compound	symmetry	system	theory	remark	result
cubic Sc2RhZn	Fm-3m, no. 225	-	WC	-	D(E) averaged from about 0.2 eV below to about 0.2 eV above E_F 0.629 states/eV per atom; average electron speed at the Fermi level 5.272 10⁵ m/s
cubic Fr2TaCl6	Fm-3m, no. 225	-	r²SCAN+SOC	-	D(E) averaged from about 0.2 eV below to about 0.2 eV above E_F 1.067 states/eV per atom
La5IrGa2	Pbam	(100) surface, 7.9 Å film	HSE12s	-	D(E) averaged from about 0.2 eV below to about 0.2 eV above E_F 0.907 states/eV per atom
tetragonal MoRu3Al2	P4/mmm, no. 123	-	DFT-r2SCAN	-	D(E) averaged from about 0.2 eV below to about 0.2 eV above E_F 0.602 states/eV per atom
orthorhombic AgCu5	Cmmm, no. 65	(010) surface plane, d_slab = 21.9 Å	r²SCAN+SOC	doubtful	D(E) averaged from about 0.2 eV below to about 0.2 eV above E_F 0.248 states/eV per atom
tetragonal Ca2Sc2Sb2P	I4/mmm, no. 139	(100) surface plane, d_slab = 7.2 Å	SG4	-	D(E) averaged from about 0.2 eV below to about 0.2 eV above E_F 0.728 states/eV per atom
Fe4Zn3	-	(001) film, about 10 Å thick ({100} on the underlying cubic axes), with Ag for the outermost Zn	SCAN+rVV10	-	D(E) averaged from about 0.2 eV below to about 0.2 eV above E_F 0.640 states/eV per atom; spin polarization P close to the Fermi level -53.58 %; maximum spin magnetic moment on a single atom 2.818 μB
tetragonal Hf4PdCu	P4/mmm, no. 123	(110) surface plane, d_slab = 6.7 Å	DFT-r2SCAN	-	D(E) averaged from about 0.2 eV below to about 0.2 eV above E_F 0.921 states/eV per atom
Cu2InSn	Pmmn	-	WC	-	D(E) averaged from about 0.2 eV below to about 0.2 eV above E_F 0.348 states/eV per atom
Y2Cr2CSi2	C2/m	(100) surface, 4.3 Å film	DFT-r2SCAN	-	D(E) averaged from about 0.2 eV below to about 0.2 eV above E_F 0.461 states/eV per atom; spin polarization P close to the Fermi level 48.17 %
LaAg2Zn	R-3m	-	r²SCAN+D4	-	D(E) averaged from about 0.2 eV below to about 0.2 eV above E_F 0.696 states/eV per atom; average electron speed at the Fermi level 4.892 10⁵ m/s
Y3Se2S2	C2/m	(001) surface, 13.6 Å film	BEEF-vdW	-	D(E) averaged from about 0.2 eV below to about 0.2 eV above E_F 0.280 states/eV per atom
In3NSb2	I-4m2	(100) surface, 8.4 Å film	r²SCAN+D3(BJ)-ATM	-	D(E) averaged from about 0.2 eV below to about 0.2 eV above E_F 0.152 states/eV per atom
Ca	-	(0001) film, about 13 Å thick, with Cd for the outermost Ca	EV93	-	D(E) averaged from about 0.2 eV below to about 0.2 eV above E_F 0.934 states/eV per atom
tetragonal Hf3Te	I-4, no. 82	(110) surface plane, d_slab = 7.9 Å	DFT-PBEsol	-	D(E) averaged from about 0.2 eV below to about 0.2 eV above E_F 0.919 states/eV per atom
orthorhombic RhPt2B	Pmmn, no. 59	(100) surface plane, d_slab = 6.9 Å	DFT-HSE06	-	D(E) averaged from about 0.2 eV below to about 0.2 eV above E_F 0.521 states/eV per atom
monoclinic Ag2Al	C2/c, no. 15	(100) surface plane, d_slab = 14.2 Å	DFT-HSE06	-	D(E) averaged from about 0.2 eV below to about 0.2 eV above E_F 0.254 states/eV per atom
orthorhombic TaPt2	Pnma, no. 62	(001) surface plane, d_slab = 12.8 Å	DFT-HSE06	-	D(E) averaged from about 0.2 eV below to about 0.2 eV above E_F 0.365 states/eV per atom
monoclinic Sc4CN	C2/m, no. 12	-	r²SCAN+D3(BJ)	-	D(E) averaged from about 0.2 eV below to about 0.2 eV above E_F 0.483 states/eV per atom
Ti2Nb	-	thin film exposing the (001) face, around 13 Å in thickness	DFT-PBEsol	-	D(E) averaged from about 0.2 eV below to about 0.2 eV above E_F 1.718 states/eV per atom
Ta3WRu2	-	thin film exposing the (101) face, t_film ≈ 9 Å, surface ∥ parent {310}_cubic, outermost Ru → Co	DFT-HSE06	-	D(E) averaged from about 0.2 eV below to about 0.2 eV above E_F 0.526 states/eV per atom; spin polarization P close to the Fermi level 10.58 %; maximum spin magnetic moment on a single atom 1.610 μB
BaPt2As2	I4/mmm	-	DFT-PBEsol	-	D(E) averaged from about 0.2 eV below to about 0.2 eV above E_F 0.581 states/eV per atom
Ti3In2	-	thin film exposing the (10-11) face, ~8 Å thick ({411} of the parent cubic lattice)	optB86b-vdW	-	D(E) averaged from about 0.2 eV below to about 0.2 eV above E_F 1.314 states/eV per atom; spin polarization P close to the Fermi level -13.59 %; maximum spin magnetic moment on a single atom 0.764 μB
Ta5Rh	P4/mmm	(110) surface, 6.9 Å film	r²SCAN+D3(BJ)-ATM	-	D(E) averaged from about 0.2 eV below to about 0.2 eV above E_F 1.187 states/eV per atom
orthorhombic Zr3GeO	Cmcm, no. 63	(100) surface plane, d_slab = 3.5 Å	EV93	-	D(E) averaged from about 0.2 eV below to about 0.2 eV above E_F 0.613 states/eV per atom
Mg2RhAu	Fm-3m	-	DFT-r2SCAN	-	D(E) averaged from about 0.2 eV below to about 0.2 eV above E_F 0.467 states/eV per atom; average electron speed at the Fermi level 6.178 10⁵ m/s
tetragonal ScPtPdZn	I-4m2, no. 119	(100) surface plane, d_slab = 8.2 Å	DFT-PBEsol	-	D(E) averaged from about 0.2 eV below to about 0.2 eV above E_F 0.586 states/eV per atom
hexagonal Ru5Rh	P-6m2, no. 187	-	DFT-r2SCAN	-	D(E) averaged from about 0.2 eV below to about 0.2 eV above E_F 0.863 states/eV per atom
Al4N3P	P3m1	-	DFT-PBEsol	-	D(E) averaged from about 0.2 eV below to about 0.2 eV above E_F 0.077 states/eV per atom; Hill-averaged shear modulus G_H 72.15 GPa; Young's modulus E in the Hill approximation 186.7 GPa; elastic stiffness c11 250.4 GPa; elastic stiffness c12 96.56 GPa; elastic stiffness c13 97.67 GPa
tetragonal MoRh3Zn2	P4/mmm, no. 123	(101) surface plane, d_slab = 5.4 Å	DFT-HSE06	-	D(E) averaged from about 0.2 eV below to about 0.2 eV above E_F 0.382 states/eV per atom
trigonal SrMgAg2In2	P-3m1, no. 164	(10-10) surface plane, d_slab = 12.3 Å	DFT-PBEsol	-	D(E) averaged from about 0.2 eV below to about 0.2 eV above E_F 0.556 states/eV per atom
Pt2AgZn2	-	thin film exposing the (100) face, ca. 7 Å thick, in the ordered crystal's own setting, outermost Pt sites occupied by Pd	DFT-HSE06	-	D(E) averaged from about 0.2 eV below to about 0.2 eV above E_F 0.266 states/eV per atom